Computed values

Ru(0001) surface with a 1/4 ML p(2×2) oxygen adlayer in hcp hollow sites, C atom (bonded to 3 H and Si; C-Si 1.89 Å) of intact adsorbed SiMe3(NEt2), coverage 0.99 × 10¹⁴ cm⁻² by PBEsol ΔSCF on r²SCAN+rVV10 geometries (remark: not checked against measurements) -> core-level C 1s binding-energy shift (relative to C bonded to 3 H and Si in gaseous SiMe3(NEt2), after adding the adsorbate-free surface's work function) -0.72 eV
α-cristobalite SiO$_{2}$(101) with a surface OCH$_{3}$ density of 4.9 nm⁻², C atom (in CH3; bonded to 3 H, and to C of the surface) of reacted AlMe2Cl (split into CH3AlCl (on O) and C2H6 (with CH3 from the slab, with no bond to the surface)), coverage 0.61 × 10¹⁴ cm⁻² by HSE06 ΔSCF on r²SCAN+rVV10 geometries (remark: not checked against measurements; other products may be lower) -> C 1s core-electron binding energy shift (ΔCEBE) relative to C attached to 3 H and Al in an isolated (CH3)2AlCl molecule -0.94 eV
hydroxylated α-Al$_{2}$O$_{3}$(0001) surface with 15.3 bridging OH groups per nm², C atom (bonded to H, 2 C and Mg; one of 2 alike) of intact adsorbed Mg(EtCp)2, coverage 0.73 × 10¹⁴ cm⁻² by PBEsol ΔSCF on r²SCAN+rVV10 geometries (remark: not checked against measurements; partly dissociated, with a bond stretched by over 18%) -> core-level C 1s binding-energy shift (relative to C bonded to H, 2 C and Mg in gaseous Mg(EtCp)2, C-C 1.42 Å, C-Mg 2.32 Å) -3.09 eV
bare Mo(110), C atom (in C2H6Al; bonded to 3 H and Al) of the adsorbed product of the step AlHMe2 → AlMe2* + H*, coverage 0.89 per nm² by RPBE ΔSCF on r²SCAN+rVV10 geometries (remark: not checked against measurements; the product may have lower forms) -> core-level C 1s binding-energy shift (relative to C bonded to 3 H and Al in gaseous AlHMe2, after adding the adsorbate-free surface's work function) -1.80 eV
bare Ge(100) in the p(2×2) buckled-dimer reconstruction, C atom (bonded to H, O and 2 C) of intact adsorbed AlMe2(OiPr), coverage 0.78 × 10¹⁴ cm⁻² by r²SCAN ΔSCF on r²SCAN+rVV10 geometries (remark: not checked against measurements) -> shift in carbon 1s binding energy from that of carbon bonded to H, O and 2 C in an isolated AlMe2(OiPr) molecule -0.64 eV, initial-state part of the C 1s shift (relative to C bonded to H, O and 2 C in gaseous AlMe2(OiPr)) 1.12 eV, final-state effect on the C 1s binding-energy shift with respect to C bonded to H, O and 2 C in gaseous dimethylaluminum isopropoxide -1.76 eV
Cl-terminated Si$_{0.5}$Ge$_{0.5}$(100)-(2×1) (one Cl per dimer atom), C atom (in C2H6, which has no bond to the surface; bonded to 3 H and C; one of 2 alike) of reacted InMe3 (split into CH3ClIn (with Cl from the slab, on Si) and C2H6 (with no bond to the surface)), coverage 0.82 × 10¹⁴ cm⁻² by PBEsol ΔSCF on r²SCAN+rVV10 geometries (remark: not checked against measurements; one random arrangement of the alloy; other products may be lower) -> C 1s XPS chemical shift vs. gas-phase In(CH3)3 (C bonded to 3 H and In) 0.20 eV
adsorbate-free Pt(111), C atom (bonded to 2 H, O and C) of intact adsorbed EtOH, coverage 0.94 × 10¹⁴ cm⁻² by RPBE ΔSCF on r²SCAN+rVV10 geometries (remark: not checked against measurements) -> core-level C 1s binding-energy shift (relative to C bonded to 2 H, O and C in gaseous EtOH, after adding the adsorbate-free surface's work function) -0.99 eV
(001) facet of monoclinic-phase HfO$_{2}$, fluorinated to 7.6 bridging F per nm², C atom (bonded to H and 2 C) of intact adsorbed hexafluoroacetylacetone (enol), coverage 0.95 × 10¹⁴ cm⁻² by PBEsol ΔSCF on r²SCAN+rVV10 geometries (remark: not checked against measurements; one of several forms of this termination; the surface is metastable, as it has a lower form; at best metastable, as a reacted form is lower) -> C 1s binding energy shift vs. C bound to H and 2 C in gaseous hexafluoroacetylacetone -1.73 eV
clean AlN(10-10) slab, C atom (in C8H24N4Ta; bonded to 3 H and N; C-N 1.48 Å; one of 6 alike) of reacted Ta(NMe2)5 (split into C8H24N4Ta (on Al and N) and C2H6N (on Al)), coverage 0.59 × 10¹⁴ cm⁻² by PBEsol ΔSCF on r²SCAN+rVV10 geometries (remark: not checked against measurements; other products may be lower) -> core-level C 1s binding-energy shift relative to C bonded to 3 H and N in gaseous Ta(NMe2)5 0.47 eV
bare a-InGaZnO$_{4}$ surface, C atom (bonded to 3 H and N; one of 10 alike) of intact adsorbed Ta(NMe2)5, coverage 0.86 × 10¹⁴ cm⁻² by r²SCAN ΔSCF on r²SCAN+rVV10 geometries (remark: not checked against measurements; one small patch, and a learned potential made the glass; partly dissociated, with a bond stretched by over 18%; at best metastable, as a reacted form is lower; a bond of the surface opens) -> core-level C 1s binding-energy shift relative to C bonded to 3 H and N in gaseous Ta(NMe2)5 0.52 eV
SiO$_{2}$/4H-SiC stack with (0001) and (000-1) interfaces, C atom (bonded to 1 C at 1.51 Å and 3 Si at 1.94 to 1.98 Å; 1.6 Å from the defect's centre; 6.3 Å into the 4H-SiC from the interface at the Si face (0001) of 4H-SiC) at a Si vacancy (charge +2; 5.8 Å into the 4H-SiC from the interface at the Si face (0001) of 4H-SiC) in a stack by HSE06 ΔSCF (remark: atoms' shifts narrowly missed their lab check; one small model of the interface; atoms move off their sites) -> ΔBE (C 1s, same atom, with defect minus without) 1.87 eV